Computed values

Formula; Symmetry; System; Functional; Remark; Result
chalcopyrite MgSiP2; I-42d; -; PBEsol; -; orientationally averaged effective hole mass (harmonic average) 0.340 m₀
In4AlP4As; R3m, rhombohedral; (11-20) in-plane biaxial strain of -2%; r2SCAN; -; "orientationally averaged effective hole mass (harmonic average) 0.217 m₀; strain energy per atom 8.920 meV/atom; mean in-plane stress σ∥ (positive = tensile) -2.858 GPa"
KBa2O6I; R-3, rhombohedral; uniaxially strained by +1.6% along [11-20]; vdW-DF-cx; doubtful: the cells may differ in a second way, such as a distortion that only some of them made, so their differences needn't come from the stated change; orientationally averaged effective hole mass (harmonic average) 2.198 m₀
Na4MgSi2Se6; C2, monoclinic; uniaxially strained by -3% along [100]; LAK; doubtful; orientationally averaged effective hole mass (harmonic average) 1.449 m₀
CaMg2P2; I4/mmm, tetragonal; -; TASK; -; orientationally averaged effective hole mass (harmonic average) 0.457 m₀
wolframite-type GaNbO4; -; -; TASK; doubtful; orientationally averaged effective hole mass (harmonic average) 2.215 m₀
LuSeCl; Pmmn, orthorhombic; -; HSE06+D3; doubtful; orientationally averaged effective hole mass (harmonic average) 0.610 m₀
ZrSn3Se8; P-3m1; -; r²SCAN+D3(BJ); -; orientationally averaged effective hole mass (harmonic average) 0.355 m₀
LiAlS2; I-42d, tetragonal; -; r2SCAN; -; "orientationally averaged effective hole mass (harmonic average) 0.759 m₀; VRH shear modulus G 24.12 GPa; Young's modulus E in the Hill approximation 62.17 GPa; c11 71.08 GPa; c12 30.02 GPa"
MgLa2O4; Cmce, orthorhombic; -; LAK; doubtful; orientationally averaged effective hole mass (harmonic average) 1.825 m₀
Cu2B2S3Se; C2; C2 order with 42% unlike pairs; r2SCAN; -; "orientationally averaged effective hole mass (harmonic average) 0.715 m₀; E_rel (reference: C2 ordering, 50% unlike pairs) 1.523 meV/atom"
C3Se8; P-1; -; r²SCAN+rVV10; -; orientationally averaged effective hole mass (harmonic average) 1.012 m₀